First-principles data

At the r²SCAN+rVV10 level, a C atom (bonded to 3 H and C, and to Hf of the surface) of intact adsorbed AlMe2(OiPr) on fluorinated monoclinic HfO2(-111), with 18.3 F per nm² (coverage 0.76 per nm²) (remark: the surface is metastable, as it has a lower form; a bond of the surface opens) shows a shortest bond length C-H of 1.09 Å, a longest bond length C-H of 1.10 Å, a bond length C-C of 1.52 Å, a bond length C-Hf (to the surface) of 2.85 Å and a height above the adsorbate-free surface's top heavy atom of 2.3 Å.

At the r²SCAN+rVV10 level, a C atom (in C4H10Ga; bonded to 2 H, C and Ga; one of 2 alike) of reacted GaEt3 (split into C4H10Ga (on Ge) and C2H5 (on Si)) on clean p(2×2)-reconstructed Si<sub>0.5</sub>Ge<sub>0.5</sub>(100) surface with asymmetric dimers (coverage = 0.82/nm2) (remark: one random arrangement of the alloy; other products may be lower) shows a shortest bond length C-H of 1.09 Å, a longest bond length C-H of 1.10 Å, a bond length C-C of 1.53 Å, a bond length C-Ga of 1.97 Å and a height above the adsorbate-free surface's top heavy atom of 2.4 Å.

According to r²SCAN+rVV10, a C atom (bonded to 3 H and C; one of 6 alike) of intact adsorbed Al(iPr)3 on α-cristobalite SiO<sub>2</sub>(101) slab with single (Q3) silanols at a coverage of 4.9 nm⁻² (coverage = 0.61/nm2) has a shortest bond length C-H of 1.09 Å, a longest bond length C-H of 1.10 Å, a bond length C-C of 1.53 Å and a height above the adsorbate-free surface's top heavy atom of 1.2 Å.

According to r²SCAN+rVV10, a C atom (bonded to 3 H and N; C-N 1.52 Å) of intact adsorbed SiMe3(NMe2) on (0001) surface of AlN with three fluorine atoms for every four outermost aluminum atoms (coverage = 1.00/nm2) (remark: the slab has an unscreened polarization field; a bond of the surface opens) has a shortest bond length C-H of 1.08 Å, a longest bond length C-H of 1.09 Å and a height above the adsorbate-free surface's top heavy atom of 1.2 Å.

At the r²SCAN+rVV10 level, a C atom (in C6H14NSi; bonded to 3 H and C; one of 4 alike) of reacted SiH3(NiPr2) (split into C6H14NSi (on Pt) and 3 × H (on Pt)) on clean Pt(111) (coverage = 0.94/nm2) (remark: other products may be lower) shows a shortest bond length C-H of 1.09 Å, a longest bond length C-H of 1.10 Å, a bond length C-C of 1.53 Å and a height above the adsorbate-free surface's top heavy atom of 4.0 Å.

According to r²SCAN+rVV10, a C atom (in a molecule with no bond to the surface; bonded to 2 H and 2 C; 2.4 Å above the adsorbate-free surface's top heavy atom) of intact adsorbed Ru(EtCp)2 on amorphous Si3N4 with 4.3 NH2 and 4.3 NH per nm² (coverage 0.86 per nm²) (remark: one small patch, and a learned potential made the glass; the surface is metastable, as it has a lower form) has a shortest bond length C-H of 1.09 Å, a longest bond length C-H of 1.10 Å, a shortest bond length C-C of 1.50 Å and a longest bond length C-C of 1.52 Å.

According to r²SCAN+rVV10, a C atom (bonded to 3 H and C; one of 2 alike) of intact adsorbed ZnEt2 on bare monoclinic ZrO2(-111) (coverage 0.75 per nm²) has a shortest bond length C-H of 1.09 Å, a longest bond length C-H of 1.10 Å, a bond length C-C of 1.53 Å and a height above the adsorbate-free surface's top heavy atom of 1.8 Å.

At the r²SCAN+rVV10 level, a C atom (in C8H24N4Ta; bonded to 3 H and N; one of 8 alike) of reacted Ta(NMe2)5 (split into C8H24FN4Ta (with F from the slab, with no bond to the surface) and C2H6N (on Si)) on F–Si(100)(2×1) with one Si–F bond per dimer atom (coverage = 0.85/nm2) (remark: other products may be lower) shows a shortest bond length C-H of 1.09 Å, a longest bond length C-H of 1.10 Å, a bond length C-N of 1.45 Å and a height above the adsorbate-free surface's top heavy atom of 4.3 Å.

According to r²SCAN+rVV10, a C atom (in C2H6N; bonded to 3 H and N; one of 2 alike) of reacted Sn(NMe2)4 (split into C6H18N3Sn (on Ta) and C2H6N (on Ta)) on clean (100) facet of the cubic polymorph of TaN (distorted structure) (coverage = 0.65/nm2) (remark: the thin slab distorts; the surface is metastable, as it has a lower form; other products may be lower) has a shortest bond length C-H of 1.09 Å, a longest bond length C-H of 1.10 Å, a bond length C-N of 1.45 Å and a height above the adsorbate-free surface's top heavy atom of 2.4 Å.

At the r²SCAN+rVV10 level, a C atom (in C8H24N4Ta; bonded to 3 H and N; one of 8 alike) of the adsorbed product of the step O-H* + Ta(NMe2)5 → O-Ta(NMe2)4* + HNMe2 on hydroxylated bixbyite In2O3(111), with 3.4 bridging OH per nm² (coverage 0.56 per nm²) (remark: the product may have lower forms) shows a shortest bond length C-H of 1.09 Å, a longest bond length C-H of 1.10 Å, a bond length C-N of 1.45 Å and a height above the adsorbate-free surface's top heavy atom of 3.5 Å.

According to r²SCAN+rVV10, a C atom (bonded to 2 H and C, and to Ru of the surface) of intact adsorbed (2,4-dimethylpentadienyl)(ethylcyclopentadienyl)ruthenium on pristine RuAl(110) (coverage = 1.00/nm2) (remark: partly dissociated, with a bond stretched by over 18%) has a shortest bond length C-H of 1.08 Å, a longest bond length C-H of 1.09 Å, a bond length C-C of 1.43 Å, a bond length C-Ru (to the surface) of 2.30 Å and a height above the adsorbate-free surface's top heavy atom of 2.2 Å.

At the r²SCAN+rVV10 level, a C atom (in C4H10Ga; bonded to 2 H, C and Ga; C-C 1.53 Å, C-Ga 1.96 Å) of reacted GaEt3 (split into C4H10Ga (on O) and C2H5 (on Ga)) on bare β-Ga2O3(010) (coverage 0.73 per nm²) (remark: the surface is metastable, as it has a lower form; other products may be lower) shows a shortest bond length C-H of 1.09 Å, a longest bond length C-H of 1.10 Å and a height above the adsorbate-free surface's top heavy atom of 2.6 Å.

According to r²SCAN+rVV10, a C atom (in C12H33HfN4; bonded to 2 H, N and C; one of 4 alike) of reacted Hf(NEtMe)4 (turned into C12H33HfN4 (with H from the slab, on Ga and O)) on amorphous InGaZnO4 with 6.9 OH per nm² (coverage 0.43 per nm²) (remark: one small patch, and a learned potential made the glass; the surface is metastable, as it has a lower form; other products may be lower) has a shortest bond length C-H of 1.09 Å, a longest bond length C-H of 1.10 Å, a bond length C-N of 1.45 Å, a bond length C-C of 1.53 Å and a height above the adsorbate-free surface's top heavy atom of 3.8 Å.

According to r²SCAN+rVV10, a C atom (in C8H20N2Si; bonded to 2 H, N and C; C-N 1.50 Å, C-C 1.52 Å; one of 2 alike) of reacted SiH2(NEt2)2 (split into C8H20N2Si (on O and Ru) and 2 × H (on Ru)) on 0.25 ML O(hcp)/Ru(0001)-(2×2) (coverage = 0.57/nm2) (remark: other products may be lower) has a shortest bond length C-H of 1.09 Å, a longest bond length C-H of 1.10 Å and a height above the adsorbate-free surface's top heavy atom of 2.0 Å.